Computed values

We ran r2SCAN+rVV10 on GeTe(110) (Fm-3m) deposited on CaZrO3(001) (Pnma) and found that its interfacial dipole is 1.37 eV.